tetragonal BiSr₂F₂ in I4/mmm; hybrid DFT (HSE06); density of states within about 0.2 eV of the Fermi level: 0.130 states/eV per atom
monoclinic BiTeSe₄ in P2/m, two-dimensional crystal, 4 layers; mTASK; density of states within about 0.2 eV of the Fermi level: 0.530 states/eV per atom
(110)-oriented monoclinic Au₄GeBi₂ surface in P2₁/m, 9.0 Å film; hybrid DFT (HSE06); density of states within about 0.2 eV of the Fermi level: 0.253 states/eV per atom
(110)-oriented cubic Mo₂WNb surface in F4̄3m, 4.5 Å film; hybrid DFT (HSE06); density of states within about 0.2 eV of the Fermi level: 0.732 states/eV per atom
SnAuPd₃, film with its surfaces parallel to the (001) planes, about 9 Å thick (on the ordered crystal's own axes), with Ag for the outermost Sn; DFT (r2SCAN); density of states within about 0.2 eV of the Fermi level: 0.390 states/eV per atom
monoclinic Cu₂AgCa₂ in C2/c; r2SCAN+rVV10; density of states within about 0.2 eV of the Fermi level: 0.415 states/eV per atom
(001)-oriented tetragonal SnV surface in I4/mmm, 14.8 Å film; DFT-PBEsol; density of states within about 0.2 eV of the Fermi level: 0.624 states/eV per atom
rhombohedral In₄CuPt₂ in R3̄m; DFT (r2SCAN); density of states within about 0.2 eV of the Fermi level: 0.421 states/eV per atom
(101)-oriented tetragonal Pd₄Pt₅Rh surface in P4/mmm, 10.9 Å film; r2SCAN+SOC; density of states within about 0.2 eV of the Fermi level: 1.602 states/eV per atom
tetragonal InAu₃Sb₂ in I4/mmm; MS-B86bl; density of states within about 0.2 eV of the Fermi level: 0.414 states/eV per atom
(112̄0)-oriented rhombohedral La₂PTe surface in R3m, 17.0 Å film; BEEF-vdW; density of states within about 0.2 eV of the Fermi level: 0.655 states/eV per atom
tetragonal ScBa₂O₄ in I4/mmm; hybrid DFT (HSE06); density of states within about 0.2 eV of the Fermi level: 0.733 states/eV per atom